First-principles data

The band of the Ge-H stretch of GeH bonded to three Ge (one mode per cell) at the reacting site after the step SiH3CH3(g) → SiH2CH3* + H* (at the two atoms of one dimer (bare Ge and bare Ge)) on germanium (001) (clean, 2x1 reconstruction) (supercell cross-section 2.6 nm²) was studied in r²SCAN+rVV10 (remark: the product may have lower forms), where its harmonic frequency equals 2040 cm⁻¹, its Morse-corrected vibrational frequency equals 1958 cm⁻¹ and its harmonic freq. (deuterated, H → D) equals 1452 cm⁻¹.

The band of the C-C stretch of CH3 bonded to C (mixed with the symmetric N-C stretch of CH2 bonded to C and N; rock of CH3 bonded to C; the higher in wavenumber of 2 such; 5 modes per cell) at the reacting site after the step O-H* + Hf(NEt2)4 → O-Hf(NEt2)3* + HNEt2 on alpha-cristobalite SiO2 (101) surface carrying 4.9 × 10¹⁴ single silanols/cm² (supercell cross-section 1.6 nm²) was studied in rev-vdW-DF2 (remark: such values missed their lab check in r2SCAN+rVV10; the product may have lower forms), where its intensity-weighted ⟨ν̃_harm⟩ equals 1014 cm⁻¹.

Within DFT-r2SCAN, the complex formed by a lithium atom occupying a gallium lattice site and a silicon atom occupying a gallium lattice site in GaN (charge 0, Cs symmetry, local vibrational mode: the 6th highest of 11, in a phonon gap) (remark: its lab check passed, but had no case like this) is found to have a harmonic vibrational frequency of 438 cm⁻¹, a harmonic wavenumber for ²⁸Si → ³⁰Si isotopic substitution at the Si atom of the defect of 436 cm⁻¹ and a harmonic frequency with ⁶Li replacing ⁷Li at the defect's Li site of 447 cm⁻¹.

Within r²SCAN+rVV10, the band of the C-C stretch of CH bonded to two C (mixed with the bend of CH bonded to two C; the 2nd highest in wavenumber of 3 such; one mode per cell) at the reacting site after the step N-H* + SiPh(OMe)3 → N-SiPh(OMe)2* + MeOH on (0001) surface of β-Si3N4 bearing 6.0 NH2 and 6.0 NH per square nanometer (supercell cross-section 1.5 nm²) (remark: such values missed their lab check in r2SCAN+rVV10; the product may have lower forms) is found to have a harmonic frequency of 1323 cm⁻¹.

Within r²SCAN+rVV10, the band of the antisymmetric Hf-O stretch of O bonded to three Hf and Mo (mixed with the Mo-O stretch of O bonded to three Hf and Mo; the highest in wavenumber of 3 such; one mode per cell) at the reacting site after the step O-MoF5* + H2O → O-MoF4(OH)* + HF (earlier: MoF6 binds at O-H and loses F as HF) on (-111) facet of monoclinic HfO2 hydroxylated to 2.3 terminal and 2.3 bridging OH sites per nm² (supercell cross-section 1.3 nm²) (remark: such values missed their lab check in r2SCAN+rVV10; other bonds also changed, which the equation doesn't show; the product may have lower forms; less sure, as it couples to atoms that were held) is found to have a harmonic frequency of 573 cm⁻¹ and a harmonic freq. (deuterated, H → D) of 564 cm⁻¹.

Within HSE06 at r²SCAN's lattice, the complex formed by gallium on the arsenic site and a nitrogen atom occupying an arsenic lattice site in GaAs (charge 0, Cs symmetry, local vibrational mode: the highest of 3) (remark: the ground state's spin is unsure; another spin is lower in r2SCAN) is found to have a harmonic frequency calculated in the 64-atom host supercell with one k-point of 463 cm⁻¹.

The band of the symmetric La-O stretch of OH bonded to Hf and two La (one mode per cell) at the reacting site after the step O-H* + O-HfCl3* → (O)2HfCl2* + HCl (earlier: HfCl4 binds at O-H and loses Cl as HCl) on hydroxylated hexagonal La2O3(0001), with 10.0 OH per nm² (1.2 nm² cell) was studied in DFT-PBEsol (remark: such values missed their lab check in r2SCAN+rVV10; one of several forms of this termination; the product may have lower forms; less sure, as it couples to atoms that were held), where its harmonic frequency equals 309 cm⁻¹.

The band of the symmetric B-H stretch of BH2 bonded to two Si (one mode per cell) at the reacting site after the step BH3(g) → BH2* + H* (at neighbouring atoms of two dimers in one row (bare Si and bare Si)) on Si(001)-(2×1) slab with the remaining surface sites passivated by hydrogen (supercell cross-section 2.4 nm²) was studied in DFT-PBEsol (remark: the product may have lower forms), where its harmonic frequency equals 2460 cm⁻¹.

The band of the C-C stretch of CH bonded to two C and Pt (mixed with the bend of CH bonded to two C and Pt; the 2nd highest in wavenumber of 3 such; 2 modes per cell) at the reacting site after the step Pt(MeCp)Me3 → Pt(MeCp)Me2* + Me* on Ru(0001) with a (2×2) O adlayer at quarter-monolayer coverage in hcp hollows (supercell cross-section 1.0 nm²) was studied in r²SCAN+rVV10 (remark: such values missed their lab check in r2SCAN+rVV10; the product may have lower forms), where its intensity-weighted ⟨ν̃_harm⟩ equals 1361 cm⁻¹ and its harmonic freq. (deuterated, H → D) equals 1330 cm⁻¹.

The band of the antisymmetric deformation of CH3 bonded to Si (4 modes per cell) at the reacting site before the step O-H* + O-SiMe2(NMe2)* → (O)2SiMe2* + HNMe2 (earlier: SiMe2(NMe2)2 binds at O-H and loses NMe2 as HNMe2) on amorphous InGaZnO4 with 6.9 OH/nm² (supercell cross-section 1.2 nm²) was studied in r²SCAN+rVV10 (remark: such values missed their lab check in r2SCAN+rVV10; one small patch, and a learned potential made the glass), where its intensity-weighted ⟨ν̃_harm⟩ equals 1442 cm⁻¹ and its harmonic freq. (deuterated, H → D) equals 1039 cm⁻¹.

The complex formed by a magnesium atom occupying a zirconium lattice site and a silicon atom occupying a zirconium lattice site in m-ZrO2 (charge -2, C1 symmetry, local vibrational mode: the 3rd highest of 3, mainly a stretch of O-Si) was studied in HSE06 at r²SCAN's lattice (remark: its lab check passed, but had no case like this; the structure may be metastable in r2SCAN), where its harmonic vibrational frequency equals 887 cm⁻¹.

The complex formed by oxygen at a substitutional site and tin at a substitutional site in C [Fd-3m] (charge -2, C1 but nearly Cs symmetry, local vibrational mode: the only one found about its light atoms, mainly a stretch of C-O) was studied in DFT-r2SCAN, where its harmonic vibrational frequency equals 1684 cm⁻¹, its harmonic LVM frequency with the defect's ¹⁶O replaced by ¹⁸O equals 1639 cm⁻¹ and its wavenumber ν̃ in the harmonic approximation (C-13 rather than C-12 at a site 1.26 Å away from the defect's O) equals 1654 cm⁻¹.